Crystal	Symmetry	Case	Functional	Remark	Result
alpha-quartz SiO2	P3221	C on Si's site next to Ge on Si's site, charge -1, spin 1/2, about C1 symmetry, nucleus: O with 1 C at 1.40 Å and 1 Si at 1.62 Å, 4.07 Å from the atom with the most spin	HSE06 hybrid DFT	this charge is never the stable one	¹⁷O hyperfine coupling (Axx + Ayy + Azz)/3 -16.0 MHz; axial component of the ¹⁷O hyperfine tensor, (A∥ − A_iso)/2 -3.10 MHz; quadrupolar coupling constant χ of oxygen-17 -9.72 MHz; asymmetry parameter η 0.38; Voronoi spin population of the atom 0.018 electrons; l = 0 projected spin population in the atom's PAW sphere 0.002 electrons
α-aluminum oxide	R-3c	oxygen divacancy (Va_O–Va_O), charge -1, spin 1/2, about Ci symmetry, nucleus: O with 4 Al at 1.84 to 1.97 Å, 3.04 Å from the atom with the most spin, mean of 2 alike	PBEsol on HSE06 geometries	-	¹⁷O hyperfine coupling (Axx + Ayy + Azz)/3 -23.5 MHz; axial component of the ¹⁷O hyperfine tensor, (A∥ − A_iso)/2 -1.49 MHz; quadrupolar coupling constant χ of oxygen-17 1.97 MHz; Voronoi spin population of the atom 0.014 electrons
ferroelectric orthorhombic hafnia	-	complex of a vacant O site and a C-on-O substitution (Va_O–C_O), charge -1, spin 1/2, on the O site with 3 Hf at a mean 2.10 Å and the O site with 4 Hf at a mean 2.18 Å, about C1 symmetry, nucleus: O with 3 Hf at 2.03 to 2.15 Å, 3.24 Å from the atom with the most spin	r2SCAN on HSE06 geometries	this charge is never the stable one; the electron may be partly the host's own; in a test radical the isotropic part was over 25% off the all-electron value	¹⁷O hyperfine coupling (Axx + Ayy + Azz)/3 -17.4 MHz; axial component of the ¹⁷O hyperfine tensor, (A∥ − A_iso)/2 -3.85 MHz